Crystal  Case  Theory  Remark  Result
clean GaN(0001)-2×2 with Ga adatoms  neutral C atom on N's site, 1.05 nm² cell  r²SCAN+rVV10  this method missed its lab check; the polar slab has an unscreened field  ΔE_seg from layer 6 to layer 2, negative when the atom prefers layer 2 -0.62 eV; energy change on moving the atom from the sixth to the fourth layer -0.31 eV
NH₂/NH-terminated amorphous Si₃N₄ (4.3 NH₂/nm², 4.3 NH/nm²)  reaction N-H* + HfCp2Cl2 → N-Hf(C5H5)2Cl* + HCl (HfCp2Cl2 = dichlorobis(cyclopentadienyl)hafnium) at a full inhibitor layer of acetic acid (bound by AcOH + NH2* → C2H3O2* + NH3; 4.3 per nm²), less one molecule per cell,, cell footprint 1.16 nm²  r²SCAN+rVV10  one patch of a glass that a learned potential made; the slab has a lower form  Bader charge of the reacting N atom at the transition state -2.08 e; Bader charge of the reacting H atom at the transition state 0.39 e; Bader charge of the reacting Hf atom at the transition state 2.29 e; Bader charge of the reacting Cl atom at the transition state -0.53 e
CH₃NH on Ni/Si-terminated NiSi(111)  -  optB88-vdW//rev-vdW-DF2  the same calculation in rev-vdW-DF2 missed its lab check  formation energy relative to CH₄(g), NH₃(g) and H₂(g) -0.26 eV
chlorinated monoclinic HfO2(-111), with 2.3 terminal Cl and 6.9 bridging Cl per nm²  one impact of a neutral 25 eV Ar atom, θ = 0° from the surface normal, impact parameter b = 0.48 Å (Cl, height 1.1 Å) and 1.72 Å (Hf, depth 0.6 Å), T_slab = 0 K, depth = 0 at the topmost host atom, negative above  r²SCAN molecular dynamics  one trajectory, not a mean  potential energy change at 1.2 fs -0.03 eV; potential energy change at 7.1 fs 0.05 eV; potential energy change at 13 fs 1.05 eV; potential energy change at 19.3 fs 6.58 eV; potential energy change at 23.9 fs 11.61 eV; potential energy change at 29.7 fs 9.18 eV
gaseous Sr(O2CH)2⁻  doublet, anion of: bis(formato)strontium  ωB97X-D3(BJ)  -  Hirshfeld charge on Sr 0.14 e; Hirshfeld charge on each formato ligand -0.57 e; net Hirshfeld spin population at the Sr site 0.95; Hirshfeld spin population on each formato ligand 0.03
C₂H₆ adsorbed on tetragonal MoSi₂(110) with mixed Mo/Si termination  -  detailed balance with unit sticking on rev-vdW-DF2  this method missed its lab check on binding energies  log₁₀ of the desorption rate coefficient in s⁻¹ at 200 °C 11.1; log₁₀ of the desorption rate coefficient in s⁻¹ at 300 °C 11.7; log₁₀ of the desorption rate coefficient in s⁻¹ at 400 °C 12.0
first transition state in GaN etching by aqueous HF with H₃O⁺, modeled as Ga-N bond breaking in the Ga(OH)₂(H₂O)-NHGa(OH)₂(H₂O) cluster  3 further explicit waters, etchant at 1 mol/L, its parts already together, a path on which the metal first binds the new group; at this point: Ga-F forms  B3LYP-D4/C-PCM  -  interatomic distance r(Ga-N) for the bond to the departing group 1.941 angstrom; modulus of the imaginary frequency ωi 128 cm^-1; gallium–fluorine separation along the forming bond 2.579 angstrom; angle of the bond being formed to the leaving-group bond 79 degrees
aluminum nitride (AlN)  Re atom occupying an Al lattice site (Re(Al)), charge state 0, 1×10²⁰ defects per cm³  PBEsol (partly with r²SCAN force constants) + T-matrix and Boltzmann transport  the same calculation in r2SCAN missed its lab check  average phonon-defect relaxation rate 1/τ at 2 THz, mass mismatch only 9.5 ns⁻¹; average phonon-defect relaxation rate 1/τ at 3 THz, mass mismatch only 210 ns⁻¹; average phonon-defect relaxation rate 1/τ at 4 THz, mass mismatch only 410 ns⁻¹; average phonon-defect relaxation rate 1/τ at 6 THz, mass mismatch only 72 ns⁻¹; average phonon-defect relaxation rate 1/τ at 8 THz, mass mismatch only 65 ns⁻¹; average phonon-defect relaxation rate 1/τ at 12 THz, mass mismatch only 72 ns⁻¹
absorbed moisture (a single H2O, molecular or as two -OH groups) in amorphous indium-gallium-zinc oxide with a metal atom ratio of 2:1:3  at a site beside a void where it rests at charge 0 as two hydroxyls, with O bonded to Zn at 2.01 Å, In at 2.18 Å, In at 2.30 Å, and O bonded to Zn at 1.92 Å, In at 2.13 Å, Fermi level at the conduction band minimum, against water vapour  HSE06  a learned potential made the glass; not checked against measurements, and a related check on crystals missed; without dispersion; one site in one model  formation energy of the defect in the 0 charge state -0.82 eV
atomic H overlayer on Si-terminated TiSi₂(111), Strukturbericht type C54  1.36 nm² of surface per periodic cell  rev-vdW-DF2  the surface itself rearranges; lies above a mixture of thinner and denser layers in rev-vdW-DF2  WF at 6.6 per nm² 4.66 eV; q_Bader per adsorbate (average, 6.6 nm⁻²) -0.62 e; WF at 8.8 per nm² 4.54 eV; q_Bader per adsorbate (average, 8.8 nm⁻²) -0.61 e; WF at 11.0 per nm² 4.42 eV; q_Bader per adsorbate (average, 11.0 nm⁻²) -0.60 e
amorphous InGaZnO4 of low density (5.24 g/cm³)  O atom (bonded to 3 In and 1 Zn; 3.51 Å from the defect) at an O vacancy holding one H (charge -1; as H on metal; the missing O was bonded to 2 In and 1 Ga; nearest metals In at 1.6 Å, In at 2.0 Å, In at 2.9 Å, In at 3.5 Å and Ga at 3.5 Å)  r2SCAN  not checked against measurements; a learned potential made the glass; metals trap two of the electrons, and in HSE06 such forms are almost never as stable as charge +1; without the cell's charged background, about 0.2 eV higher per unit of positive charge; with the core hole its sign may differ  initial-state ΔBE(O 1s) vs. the O mean in the defect-free film 0.01 eV; defect-induced initial-state shift in the O 1s binding energy of the same atom -0.45 eV
the gas-phase oxidative addition Ni(PF3)3 + NH3 → NiH(NH2)(PF3)3  -  transition-state theory with Eckart tunneling on r²SCAN-D4//ωB97X-D3(BJ)  the same calculation in ωB97M-V missed its lab check on rates; needs a change of spin, so may be far slower; may be far slower at low pressure; a path in another spin may be far faster  log10 of the high-pressure-limit rate constant (cm³ molecule⁻¹ s⁻¹) for the triplet pathway at 100 °C -46.2; log10 of the high-pressure-limit rate constant (cm³ molecule⁻¹ s⁻¹) for the triplet pathway at 200 °C -39.2; log10 of the high-pressure-limit rate constant (cm³ molecule⁻¹ s⁻¹) for the triplet pathway at 300 °C -34.5; log10 of the high-pressure-limit rate constant (cm³ molecule⁻¹ s⁻¹) for the triplet pathway at 400 °C -31.1